| Crystal | Case | Functional | Remark | Interatomic W-Br distance in the activated complex (bond made by the reaction) [Å] | W–Br separation at the saddle point (shortest of 3 bonds broken in the reaction) [Å] | Length of the longest of 3 scissile W-Br bonds in the transition-state geometry [Å] | Lower bound on the barrier's imaginary frequency along the reaction coordinate at the transition state [cm^-1] |
|---|---|---|---|---|---|---|---|
| W(110) with 3.5 Br per nm² on its terrace | etch step *WBr4 + *Br → WBr5(g) (the W is an adatom, and takes Br from the terrace), 1.13 nm² cell | r2SCAN+rVV10 | a structure isn't fully relaxed; other bonds change too; the saddle may be that of another motion | 2.60 | 3.47 | 5.29 | 10 |